Computed values

A C atom (in CO; bonded to O, and to O and Ir of the surface) of reacted dicobalt hexacarbonyl tert-butylacetylene (split into C10H10Co2O4 (on Ir), CO (on Ir and O) and CO2 (with O from the slab, with no bond to the surface)) on p(2×2)-O/Ir(111) (0.25 ML, fcc hollow) (at a coverage of 0.98/nm²) was studied in PBEsol ΔSCF on r2SCAN+rVV10 geometries (remark: not checked against measurements; other products may be lower), where its core-level C 1s binding-energy shift (relative to C bonded to O and Co in gaseous CCTBA, a mean over 6 such atoms, after adding the adsorbate-free surface's work function) equals -1.22 eV. Within transition-state theory on r2SCAN+rVV10, the reaction As-Se + NH3 → As-NH2 + H-Se of one molecule with one As-Se bond in amorphous As2Se3 (at one 2.5 Å bond picked as typical, with the attacked As bonded to 3 Se, and the leaving Se to 2 As at an angle of 88° to the bond) (remark: not checked against measurements; a learned potential made the glass; the attacked bond doesn't fully break; no tunnelling or back reaction) is found to have a pre-exponential factor including the ZPE term at 25 °C (log10 of the value in s⁻¹) of 15.0, a common logarithm of the rate constant in s⁻¹ at T = 400 °C, given a molecule neighboring the bond of 4.1, a log10 of the rate in s⁻¹, normalized per bond, at the equilibrium gas loading for 1 bar and 400 °C of -3.9, a pre-exponential factor including the ZPE term at 400 °C (log10 of the value in s⁻¹) of 13.4, a common logarithm of the rate constant in s⁻¹ at T = 900 °C, given a molecule neighboring the bond of 7.6 and a log10 of the rate in s⁻¹, normalized per bond, at the equilibrium gas loading for 1 bar and 900 °C of 0.1. Within LAK on r2SCAN geometries, an O atom (bonded to 1 In and 3 Zn; 2.95 Å from the defect) at an O vacancy holding two H (charge 0; as two H on metals; the missing O was bonded to 4 In; nearest metals In at 2.2 Å, In at 2.3 Å, In at 2.4 Å, In at 2.8 Å and Zn at 3.0 Å) in amorphous 2:1:3 indium-gallium-zinc oxide (remark: such values missed their lab check; a learned potential made the glass) is found to have a ¹⁷O NMR quadrupolar coupling parameter C_Q of -1.79 MHz. The band of the rock of CH3 bonded to Si (mixed with the antisymmetric Si-C stretch of CH3 bonded to Si; the 3rd highest in wavenumber of 3 such; 2 modes per cell) at the reacting site before the step O-SiMe3* + MoO2Cl2 → O-MoO2Cl* + SiMe3Cl (earlier: SiMe3(NMe2) binds at O-H and loses NMe2 as HNMe2) on α-cristobalite SiO2(101) surface with 4.9 single silanol groups per nm² (cell area 1.6 nm²) was studied in PBEsol (remark: not checked against measurements; less sure, as it couples to atoms that were held), where its IR intensity per cell with the field normal to the surface equals 0.1 km/mol. Fe_5 on clean rutile TiO2(110) (lowest in energy among the heaped or upright isomers) was studied in r2SCAN+rVV10 (remark: depends on the slab's thickness), where its min. d(Fe–Fe), intracluster equals 2.38 Å, its shortest interatomic distance to O in the surface equals 1.98 Å, its cluster net charge from Bader analysis equals 2.46 e, its Hirshfeld-partitioned net spin moment on the supported cluster equals 16.1 Bohr magnetons and its E_adh (vs. isolated cluster at its as-adsorbed geometry, positive if bound) equals 8.39 eV. the reaction SiBrI* → SiI* + Br* on Si/Ti-terminated C54-TiSi2(131) (axes a < b < c) was studied in rev-vdW-DF2 (remark: this method missed its lab check; a bond is so stretched that an adsorbate may be little more than its pieces; further bonds break past the saddle), where its forward barrier E_a,fwd, referenced to the adsorbed reactant equals 0.00 eV. Within r2SCAN ΔSCF, an added Al atom (bonded to 1 O at 1.82 Å, 1 C at 2.07 Å and 2 Al at 2.74 to 2.78 Å; in the electrode's outer plane) at Al on Ti's site (in the electrode's outer plane) in a stack of Ti3AlC(001)/m-HfO2(001)/Ti3AlC(001) stack (remark: atoms' shifts narrowly missed their lab check; one small model of the interface; the stack's own moments are left out) is found to have an Al 2p core-electron binding energy (CEBE) from the Fermi level, with one-line calibration to experiment of 73.35 eV. Within HSE06, a complex of hafnium replacing gallium and lithium replacing gallium in beta-Ga2O3 (charge +1, spin 1, on the Ga site with 4 O at a mean 1.84 Å and the Ga site with 6 O at a mean 2.00 Å, about C1 symmetry, nucleus: O with 3 Ga at 1.86 to 2.00 Å, 4.95 Å from the atom with the most spin) is found to have a ¹⁷O isotropic hyperfine coupling constant of -15.0 MHz, an axial component of the ¹⁷O hyperfine tensor, (A∥ − A_iso)/2 of -10.5 MHz, a ¹⁷O quadrupole coupling constant of 3.87 MHz, an EFG asymmetry (V_xx − V_yy)/V_zz of 0.11, a net unpaired spin inside the atomic Voronoi polyhedron of 0.118 electrons and a s-orbital spin population in the atom's PAW sphere of 0.004 electrons.